Calculated properties

compound, system, theory, remark, result
the aqueous equilibrium [MoO3(OH)]⁻ + C3H6O3 ⇌ [MoO2(C3H4O3)(OH)(H2O)]⁻, "ligand, in any protonation state: L-lactate", PBE0-D3(BJ)/SMD//B3LYP-D4 with no outer waters, "not checked against measurements, and ωB97M-V/SMD's mean absolute error on binding constants is 8.1 log units", decimal logarithm of the equilibrium constant K at 25 °C 0.6
the aqueous equilibrium [TaO(OH)3(H2O)2] + C2H4O3 ⇌ [Ta(C2H2O3)(OH)3(H2O)] + 2 H2O, "ligand, in any protonation state: glycolate", ωB97M-V/SMD//B3LYP-D4 with no outer waters, "not checked against measurements, and ωB97M-V/SMD's mean absolute error on binding constants is 8.1 log units", decimal logarithm of the equilibrium constant K at 25 °C 10.2; ΔG° of reaction at 25 °C -58.5 kJ mol⁻¹
"formation of [VO2Cl2]⁻ from [VO2Cl(OH)]⁻, Cl⁻ and H⁺ in aqueous solution with release of H2O", -, PBE0-D3(BJ)/SMD//B3LYP-D4 with 12 explicit outer waters, "not checked against measurements, and ωB97M-V/SMD's mean absolute error on binding constants is 1.8 log units", decimal logarithm of the equilibrium constant K at 25 °C -4.7
"substitution step from [NbOF2(OH)2(H2O)]⁻ to [NbOF3(OH)(H2O)]⁻ in water (HF consumed, H2O released)", -, DLPNO-CCSD(T)/CBS//B3LYP-D4 plus ωB97M-V/SMD solvation with no outer waters, "not checked against measurements, and ωB97M-V/SMD's mean absolute error on binding constants is 8.1 log units", decimal logarithm of the equilibrium constant K at 25 °C 10.3
"substitution step from [Si(C3H2O4)(OH)3]⁻ to [Si(C3H2O4)2(OH)(H2O)]⁻ in water (C3H4O4 consumed, H2O released)", "ligand, in any protonation state: malonate", PBE0-D3(BJ)/SMD//B3LYP-D4 with 12 explicit outer waters, "not checked against measurements, and ωB97M-V/SMD's mean absolute error on binding constants is 1.8 log units", decimal logarithm of the equilibrium constant K at 25 °C 1.7
ligand exchange between [SiO2(OH)2]²⁻ and C6H5NO2 in water (yielding [SiO2(C6H4NO2)(OH)]²⁻ + H2O), "ligand, in any protonation state: picolinate", r²SCAN-D4/SMD//B3LYP-D4 with no outer waters, "not checked against measurements, and ωB97M-V/SMD's mean absolute error on binding constants is 8.1 log units", decimal logarithm of the equilibrium constant K at 25 °C -3.7
"substitution step from [TeO(HO2)2(OH)3]⁻ to [TeO(HO2)3(OH)2]⁻ in water (H2O2 consumed, H2O released)", "ligand, in any protonation state: peroxide", ωB97M-V/SMD//B3LYP-D4 with 12 explicit outer waters plus a DLPNO-CCSD(T) correction found without them, "not checked against measurements, and ωB97M-V/SMD's mean absolute error on binding constants is 1.8 log units", decimal logarithm of the equilibrium constant K at 25 °C -4.8
aqueous equilibrium [GeCl(OH)3] + Cl⁻ + H⁺ ⇌ [GeCl2(OH)2(H2O)], -, PBE0-D3(BJ)/SMD//B3LYP-D4 with no outer waters and a literature proton hydration energy, "not checked against measurements, and ωB97M-V/SMD's mean absolute error on binding constants is 8.1 log units", decimal logarithm of the equilibrium constant K at 25 °C 1.6
the aqueous equilibrium [Zr(OH)4(H2O)2] + C5H8O2 ⇌ [Zr(C5H7O2)(OH)3(H2O)] + 2 H2O, "ligand, in any protonation state: acetylacetonate", ωB97M-V/SMD//B3LYP-D4 with 12 explicit outer waters plus a DLPNO-CCSD(T) correction found without them, "not checked against measurements, and ωB97M-V/SMD's mean absolute error on binding constants is 1.8 log units", decimal logarithm of the equilibrium constant K at 25 °C 6.2
the aqueous equilibrium [WO4]²⁻ + HF ⇌ [WO3F(OH)]²⁻, -, LC-ωPBE-D3(BJ)/SMD//B3LYP-D4 with no outer waters, "not checked against measurements, and ωB97M-V/SMD's mean absolute error on binding constants is 8.1 log units", decimal logarithm of the equilibrium constant K at 25 °C 4.6
"formation of [WO2Cl2(OH)(H2O)]⁻ from [WO2Cl(OH)2(H2O)]⁻, Cl⁻ and H⁺ in aqueous solution with release of H2O", -, ωB97M-V/SMD//B3LYP-D4 with no outer waters and a literature proton hydration energy, "not checked against measurements, and ωB97M-V/SMD's mean absolute error on binding constants is 8.1 log units", decimal logarithm of the equilibrium constant K at 25 °C 3.0; ΔG° of reaction at 25 °C -16.9 kJ mol⁻¹
aqueous conversion of [Zr(OH)4(H2O)2] and C2H5NO2 into [Zr(C2H4NO2)(OH)3(H2O)] with elimination of 2 H2O, "ligand, in any protonation state: acetohydroxamate", LC-ωPBE-D3(BJ)/SMD//B3LYP-D4 with no outer waters, "not checked against measurements, and ωB97M-V/SMD's mean absolute error on binding constants is 8.1 log units", decimal logarithm of the equilibrium constant K at 25 °C 10.1
[MoO(OH)3(H2O)](aq) + NH3 ⇌ [MoO(NH3)(OH)3(H2O)](aq), -, r²SCAN-D4/SMD//B3LYP-D4 with 12 explicit outer waters, "not checked against measurements, and ωB97M-V/SMD's mean absolute error on binding constants is 1.8 log units", decimal logarithm of the equilibrium constant K at 25 °C 2.6
the aqueous equilibrium [RuF3(OH)(H2O)2] + HF ⇌ [RuF4(H2O)2] + H2O, -, ωB97M-V/C-PCM//B3LYP-D4 with no outer waters, "not checked against measurements, and ωB97M-V/SMD's mean absolute error on binding constants is 8.1 log units", decimal logarithm of the equilibrium constant K at 25 °C 0.3
ligand-exchange equilibrium [WO2(C2H4O2)(OH)2(H2O)] + C2H4O2 ⇌ [WO2(C2H4O2)2(OH)2] + H2O in water, "ligand, in any protonation state: acetate", r²SCAN-D4/SMD//B3LYP-D4 with no outer waters, "not checked against measurements, and ωB97M-V/SMD's mean absolute error on binding constants is 8.1 log units", decimal logarithm of the equilibrium constant K at 25 °C -2.2
the aqueous equilibrium [NbO(OH)3(H2O)2] + C3H4O4 ⇌ [NbO(C3H2O4)(OH)(H2O)2] + 2 H2O, "ligand, in any protonation state: malonate", ωB97M-V/C-PCM//B3LYP-D4 with no outer waters, "not checked against measurements, and ωB97M-V/SMD's mean absolute error on binding constants is 8.1 log units", decimal logarithm of the equilibrium constant K at 25 °C 2.7
ligand-exchange equilibrium [GeF2(OH)2(H2O)2] + HF ⇌ [GeF3(OH)(H2O)2] + H2O in water, -, ωB97M-V/SMD//B3LYP-D4 with 12 explicit outer waters, "not checked against measurements, and ωB97M-V/SMD's mean absolute error on binding constants is 1.8 log units", decimal logarithm of the equilibrium constant K at 25 °C 5.6; ΔG° of reaction at 25 °C -31.7 kJ mol⁻¹
"substitution step from [Si(H2SiO4)(OH)3]⁻ to [Si(H2SiO4)(H3SiO4)(OH)2]⁻ in water (H4SiO4 consumed, H2O released)", "ligand, in any protonation state: silicate", ωB97M-V/C-PCM//B3LYP-D4 with no outer waters, "not checked against measurements, and ωB97M-V/SMD's mean absolute error on binding constants is 8.1 log units", decimal logarithm of the equilibrium constant K at 25 °C 5.0
aqueous equilibrium [SiO2(OH)2]²⁻ + C2H5NO2 + H2O ⇌ [Si(C2H4NO2)(OH)5]²⁻, "ligand, in any protonation state: glycinate", PBE0-D3(BJ)/SMD//B3LYP-D4 with 12 explicit outer waters, "not checked against measurements, and ωB97M-V/SMD's mean absolute error on binding constants is 1.8 log units", decimal logarithm of the equilibrium constant K at 25 °C -11.2
ligand-exchange equilibrium [Hf(OH)4(H2O)2] + C3H6O3 ⇌ [Hf(C3H4O3)(OH)2(H2O)3] + H2O in water, "ligand, in any protonation state: L-lactate", r²SCAN-D4/SMD//B3LYP-D4 with 12 explicit outer waters, "not checked against measurements, and ωB97M-V/SMD's mean absolute error on binding constants is 1.8 log units", decimal logarithm of the equilibrium constant K at 25 °C 8.9
the aqueous equilibrium [Sn(OH)4(H2O)2] + NH2OH ⇌ [Sn(NH2OH)(OH)4(H2O)] + H2O, "ligand, in any protonation state: hydroxylamine", ωB97M-V/SMD//B3LYP-D4 with 12 explicit outer waters plus a DLPNO-CCSD(T) correction found without them, "not checked against measurements, and ωB97M-V/SMD's mean absolute error on binding constants is 1.8 log units", decimal logarithm of the equilibrium constant K at 25 °C 1.1
ligand exchange between [WO2(HPO4)(OH)2(H2O)]²⁻ and H3PO4 in water (yielding [WO2(HPO4)(H2PO4)(OH)(H2O)]²⁻ + H2O), "ligand, in any protonation state: phosphate", r²SCAN-D4/SMD//B3LYP-D4 with 12 explicit outer waters, "not checked against measurements, and ωB97M-V/SMD's mean absolute error on binding constants is 1.8 log units", decimal logarithm of the equilibrium constant K at 25 °C 1.6
ligand exchange between [MoO4]²⁻ and C2H4O3 in water (yielding [MoO3(C2H2O3)]²⁻ + H2O), "ligand, in any protonation state: glycolate", PBE0-D3(BJ)/SMD//B3LYP-D4 with 12 explicit outer waters, "not checked against measurements, and ωB97M-V/SMD's mean absolute error on binding constants is 1.8 log units", decimal logarithm of the equilibrium constant K at 25 °C 1.7
ligand-exchange equilibrium [Zr(C3H2O4)(OH)2(H2O)3] + C3H4O4 ⇌ [Zr(C3H2O4)2(H2O)4] + H2O in water, "ligand, in any protonation state: malonate", ωB97M-V/C-PCM//B3LYP-D4 with no outer waters, "not checked against measurements, and ωB97M-V/SMD's mean absolute error on binding constants is 8.1 log units", decimal logarithm of the equilibrium constant K at 25 °C 3.5